Crystal; Space group; Case; Theory; Remark; Result
TiN(100) (clean surface); -; "surface Ti atom (bonded to 5 N, and to P of the adsorbate; 0.1 Å below the adsorbate-free surface's top heavy atom) beside intact adsorbed PH3, coverage 0.86 per nm²"; r²SCAN on r²SCAN+rVV10 geometries; -; "ground-state Bader charge of Ti 1.79 e; Bader atomic charge q(Ti) in the core-hole final state, hole charge counted 1.41 e"
anatase TiO2; I41/amd; vacancy of O next to interstitial H, charge +1, atom: Ti with 5 O at 1.84 to 1.98 Å and 1 H at 2.03 Å, 2.0 Å from the defect; r2SCAN meta-GGA; the H fills the vacancy; "ground-state Bader charge of Ti 2.26 e; change in Ti Bader charge relative to the perfect crystal -0.07 e"